Calculated properties

Compound  Space group  Case  Functional  Result
SnTe$_3$(110) surface  P4/mmm, #123  slab thickness = 15.7 Å  HSE  calculated band gap 0.0 eV
Al$_3$N$_2$P  Cm, #8  neutral N vacancy (V$_{N}$) (site 1 of 4), 36 atoms per supercell  r²SCAN+D4  maximum site-projected spin moment 0.067 μB
VMgI$_4$  P2/m, #10  2D slab, 1-layer  HISS  electron affinity 2.6 eV
Sr2Mn2SnO8  C2/m  (110) surface, 10.4 Å film  HSE  net spin moment 0.5 Bohr magnetons per atom